DFT results

- Sr/Ta co-substituted anatase TiO2 with 1 Sr and 2 Ta on the Ti sublattice per 8 f.u., lowest-energy configuration found, zero stress, space group P1: HSE06 on r2SCAN+rVV10 geometries (remark: not checked against measurements) calculated band gap 3.7 eV
- bixbyite In2O3, Ga incorporated on the In sublattice (Ga_In), In(S6) site, charge q = 0, n_def = 1e20 cm⁻³: PBEsol (partly with r2SCAN force constants) + T-matrix and Boltzmann transport (remark: the same calculation in r2SCAN missed its lab check) lattice thermal conductivity at 300 K (free paths limited by boundaries to 20 nm) 3.54 W/(m K), lattice thermal conductivity at 300 K (free paths limited by boundaries to 100 nm) 5.93 W/(m K), lattice thermal conductivity at 300 K (free paths limited by boundaries to 1000 nm) 9.97 W/(m K)
- baddeleyite-type HfO2, Ni incorporated on the Hf sublattice (Ni_Hf), ground-state structure at each charge state q: DD-r2SCAN (remark: the spin is unsure; not checked against measurements) transition level above valence band (-1/-2) 1.67 eV, pressure coefficient of the transition level's height above the valence band (-1/-2) 27 meV/GPa, pressure coefficient of the transition level's depth below the conduction band (-1/-2) -19 meV/GPa
- amorphous In-Ga-Zn-O (In:Ga:Zn = 3:2:1), Ga atom (bonded to 4 O at 1.78 to 1.90 Å), pristine structure from quench run 2: LAK on r2SCAN geometries (remark: such values missed their lab check; a learned potential made the glass) quadrupole coupling C_Q of ⁷¹Ga -22.7 MHz
- coherently strained Fe on Re(0001): DFT-PBEsol (remark: the same calculation in r2SCAN+rVV10 missed its lab check on wetting) energy per atom to add monolayer 3 from the unstrained bulk metal 0.33 eV
- fcc Rh(111) / δ-Ni2Si(010) junction, from bottom to top, interface supercell of 11:2 surface cells, strain no more than 1.7%, close-packed rows 1° off those of the crystal before: DFT-r2SCAN (remark: an idealized interface) net Bader charge per area of the lower Rh -3.1 e/nm², net Bader charge per area of the upper Ni2Si 3.1 e/nm²
- otherwise hydrogen-terminated Si(110) surface, band of the antisymmetric stretch of H bonded to two Si (one mode per cell) at the reacting site after the step Si2H5* → SiH* + SiH4(g) (at two bonded surface atoms (Si-Si2H5 and Si-H)), lateral cell size 1.3 nm²: r2SCAN+rVV10 (remark: not checked against measurements; this method's intensities are noisy on Si and Ge, and weak ones by twofold or more; the product may have lower forms) infrared intensity (per cell, field normal to the surface) 15 km/mol
- pseudomorphic Pt on Al(111), 1 monolayer: r2SCAN+rVV10 work function 4.91 eV, shortest distance from the first layer to substrate Al 2.51 Å, magnitude of the top layer's Hirshfeld spin moment per atom 0.00 μB, top layer's d-band centre relative to the Fermi level -3.06 eV
- amorphous In-Ga-Zn oxide (In:Ga:Zn = 5:1:3), Zn atom (bonded to 4 O; 3.85 Å from the defect) at an O vacancy holding two H (charge +2; as one H on metal and a hydroxyl; the missing O was bonded to 3 In and 1 Ga; nearest metals Ga at 1.8 Å, In at 2.3 Å, In at 2.3 Å, In at 2.3 Å and In at 3.5 Å): HSE06 on r2SCAN geometries (remark: such values missed their lab check; a learned potential made the glass) quadrupole coupling C_Q of ⁶⁷Zn 26.9 MHz
- GaP (F-43m), extrinsic stacking fault on (111): PBEsol on r2SCAN geometries (remark: not checked against measurements) fault energy 33.8 mJ/m²
- an isolated pair of neutral S and Ar atoms, lowest electronic state found, classical scattering by the repulsive part of the potential, by centre-of-mass energy: scalar-relativistic Hartree-Fock (remark: not checked against measurements) momentum-transfer cross section (at 100 eV) 3.41 Å², momentum-transfer cross section (at 300 eV) 1.95 Å², momentum-transfer cross section (at 1000 eV) 0.832 Å², momentum-transfer cross section (at 3000 eV) 0.357 Å²
- Cu (111), bare, reaction Ru(chd)(CO)3 → Ru(CO)3* + chd* (Ru(chd)(CO)3 = tricarbonyl(1,3-cyclohexadiene)ruthenium), lateral cell area: 0.88 nm²: rev-vdW-DF2//r2SCAN+rVV10 (remark: r2SCAN+rVV10 missed its lab check on barriers; a lower path may exist; a lower, reacted state exists; crowded by its periodic images) activation barrier (from the adsorbed state) 0.09 eV
- CH3CH(CH3)NCHCNC(CH3)CH3* → CH3CH(CH3)NCHCNC(CH2)CH3* + H* on Ni(111): harmonic transition-state theory on r2SCAN+rVV10//rev-vdW-DF2 (remark: the same calculation in rev-vdW-DF2 missed its lab check on barriers) log10 of the forward rate constant in s⁻¹ (200 °C) 5.0, log10 of the forward rate constant in s⁻¹ (300 °C) 6.2, log10 of the forward rate constant in s⁻¹ (400 °C) 7.0
- Li1 Nb1 O3 (R3c, #161), LiNbO3 prototype, [2-1-10] compression, all other stresses zero: DFT-PBEsol (remark: not checked against measurements) ideal compressive strength (first peak of the true stress) 19.9 GPa, engineering compressive strain at the peak stress 14 %
- gaseous Sn(MeCp)2: PBE0-D3(BJ) shortest Sn-C distance (centre to ligand) 2.573 Å, longest Sn-C distance (centre to ligand) 2.837 Å, intrinsic atomic orbital charge on the central Sn 0.74 e, Bader charge on the central Sn 1.01 e
- Zn on Hf's site near the interface of amorphous HfO2 on amorphous InGaZn4O7, 1.0 Å into the amorphous HfO2 from interface 1, at a site bonded to 5 O: DFT-HSE06 (remark: one site in one model) net spin moment (charge state +2) 0.00 μB, length of the Zn atom's shortest bond, to O (charge state +2) 1.924 Å, intrinsic atomic orbital (IAO) charge of the Zn atom (charge state +2) 1.48 e
- antipolar Pbca phase of Hf0.5Zr0.5O2 with Al and Nb substituted on 12.5% and 12.5% of the cation sites, respectively, stress-free, Hf12Zr12Al4Nb4O64 SQS supercell, one configuration: r2SCAN+rVV10 effective coordination number of Al 5.2, mean bond length of Al 1.942 Å, effective coordination number of Hf 6.8, mean bond length of Hf 2.128 Å, effective coordination number of Zr 6.7, mean bond length of Zr 2.138 Å
- gaseous YCl3(PH3)⁻, doublet, anion of: trichloro(phosphine)yttrium: ωB97X-D3(BJ) zero-point energy 0.791 eV, lowest harmonic wavenumber 34 cm-1, highest harmonic wavenumber 2496 cm-1
- the reaction HCl* → Cl* + H* on Si-terminated NbSi2(10-12): RPBE//rev-vdW-DF2 (remark: not checked against measurements) reaction energy (each species adsorbed separately) -1.36 eV
- amorphous In-Ga-Zn-O (In:Ga:Zn = 2:1:1), O atom (bonded to 2 In, 1 Ga and 1 Zn; 2.86 Å from the defect) at interstitial H (charge +1; as a hydroxyl; nearest metals Ga at 2.4 Å, In at 2.5 Å, Zn at 2.6 Å, In at 2.6 Å and Zn at 3.0 Å): HSE06 on r2SCAN geometries (remark: such values missed their lab check; a learned potential made the glass) quadrupole coupling C_Q of ¹⁷O 2.36 MHz
- Al3 Zr4 (P6/mmm, #191), missing Zr atom (V_Zr), site symmetry 6mm, multiplicity 2: DFT-r2SCAN relaxation volume (112-site supercell) -12.1 Å³
- polar Pca2_1 ZrO2(001) slab between the (110) faces of two molybdenum electrodes shorted together, 6-cation-layer film, bcc-Mo strained to the film lattice, abrupt monodomain model, polarization referenced to the cubic fluorite phase: TASK on r2SCAN+rVV10 geometries (remark: the same calculation in HSE06 missed its lab check; the film is so thin that its interfaces distort its middle) electron barrier (interface that the polarization points away from) 1.69 eV, electron barrier (interface that the polarization points toward) 1.59 eV, hole barrier (interface that the polarization points away from) 3.47 eV, hole barrier (interface that the polarization points toward) 3.57 eV
- amorphous In-Ga-Zn oxide (In:Ga:Zn = 1:3:2), Ga atom (bonded to 4 O; 3.37 Å from the defect) at an O vacancy holding two H (charge +2; as one H on metal and a hydroxyl; the missing O was bonded to 2 Ga and 1 Zn; nearest metals Ga at 1.9 Å, Ga at 2.0 Å, Zn at 2.9 Å, Ga at 3.3 Å and Ga at 3.3 Å): LAK on r2SCAN geometries (remark: such values missed their lab check; a learned potential made the glass) quadrupole coupling C_Q of ⁷¹Ga -13.2 MHz
- gas-phase dissociative ionization e⁻ + SiHMeCl → SiHCl⁺ + CH3 + 2 e⁻: CCSD(T)//ωB97X-D3(BJ) (remark: not checked against measurements) thermochemical threshold energy at 0 K 11.58 eV